PET-OMat-S (machine-learned potential) predicts that the neutral H_i defect in ZnSnO3 (#155) (pure-element reservoirs, 40-atom supercell) has a formation energy of 0.41 eV.
optPBE-vdW predicts that the Zr_Y defect in YScAl2N4 (#160) (substitution level 1/4) (remark: doubtful: it includes the strain energy of another functional's geometry) has a substitution energy of -0.59 eV.
PBEsol+DMFT predicts that the neutral Pt_Pd defect in PtPdF5 (#15) (cell size N_atoms = 28) has a highest long-lived on-site d-electron moment in the paramagnetic (PM) phase of 1.804 μB and a largest instantaneous d-shell magnetic moment of 1.860 μB.
r2SCAN meta-GGA predicts that the neutral v_C defect in Na2CS3 (#15) (pure-element reservoirs, 36-atom supercell) has a formation energy of -0.06 eV.
r2SCAN+SOC predicts that a neutral Al vacancy (site 2 of 2) in Ti2TaRu6Al3 (P-3m1) (36-atom cell, from the pure elements) has a formation energy of 5.23 eV.
r2SCAN meta-GGA predicts that Sc2NiIn2Sn4 (#65) has an average volume per atom of 22.2 Å3/atom.
mBJ predicts that the neutral Ta_Na defect (4-fold site) in NaTaO3 (#63) (cell size N_atoms = 40) (remark: doubtful: the moment doesn't fit the electron count, so bands are partly filled on this k-mesh) has a total spin magnetic moment of the cell of 1.778 μB and a highest spin magnetic moment among all atomic sites of 1.506 μB.
AM05 gives the Pb_Mg defect (15-fold site) in CaMg6Zn6 (#191) (substitution level 1/18) a D(E) averaged from about 0.4 eV below to about 0.4 eV above E_F of 0.334 states/eV per atom.